Simulation summary

Calculations on Al2Cu2Te2SeS (#1) with LDA yield an electron effective mass of 0.13 m_e. With LDA, we obtain for BiScNa2S4 (#10) (remark: doubtful) an electron effective mass of 0.80 m_e. Calculations on AuCaRbS2 (#67) with MVS yield an electron effective mass of 0.58 m_e. Calculations on SrCa5Ga4As8 (C2) with r2SCAN yield an electron effective mass of 0.35 m_e. Calculations on MgGeSnS3 (#156) with EV93 (remark: doubtful) yield an electron effective mass of 0.35 m_e. Calculations on AlGaAg2O4 (#82) with PBEsol (remark: doubtful: the gap is so narrow that the bands may be inverted) yield an electron effective mass of 0.23 m_e. With HLE16, we obtain for AgBa2P (#166) an electron effective mass of 0.51 m_e. Calculations on Ta2NiO6 (#12) with r2SCAN (remark: doubtful) yield an electron effective mass of 5.62 m_e. With LDA, we obtain for Ti2La2O7 (#12) (remark: doubtful) an electron effective mass of 2.16 m_e. Calculations on Zn2Rb3KSe4 (#8) with r2SCAN yield an electron effective mass of 0.25 m_e. Calculations on ScAg2BO4 (#82) with LDA yield an electron effective mass of 0.50 m_e. Calculations on Be4CdS5 (I-4m2) with r2SCAN (remark: doubtful) yield an electron effective mass of 0.44 m_e. Calculations on AlGaInAs3 (#44) with r2SCAN yield an electron effective mass of 0.07 m_e. Calculations on CaBaPI (#160) with AK13 yield an electron effective mass of 0.74 m_e. With r²SCAN+D3(BJ), we obtain for AlInLi2Se2S2 (#5) an electron effective mass of 0.34 m_e. Calculations on PdKRbBr2Cl2 (#10) with AM05 yield an electron effective mass of 1.03 m_e. Calculations on SrBa4O5 (#87) with r2SCAN (remark: doubtful) yield an electron effective mass of 0.52 m_e. With r2SCAN, we obtain for Sn2CdBeAs4 (#82) an electron effective mass of 0.05 m_e. Calculations on Na2Cs2PoTe (#74) with optB86b-vdW yield an electron effective mass of 0.20 m_e. With N12, we obtain for LiRhSSe (R3m) an electron effective mass of 0.33 m_e. Calculations on Mo5S6Se4 (#8) with HSE06+D3(BJ) (remark: doubtful) yield an electron effective mass of 0.62 m_e. With PBEsol, we obtain for Ba2SrGa2O6 (C2/m) an electron effective mass of 0.42 m_e. Calculations on Y4MgSe7 (#8) with PBEsol yield an electron effective mass of 0.52 m_e. Calculations on Mg3GeS4 (#121) with r²SCAN+rVV10 yield an electron effective mass of 0.52 m_e.